Calculated properties

HfFeNi4 [F-43m]; r2SCAN; net magnetic moment 0.69 μB/atom
CsBa₃V₇RuAs₈ [C2]; r2SCAN (remark: the magnetic order is undecided); net magnetic moment 0.00 μB/atom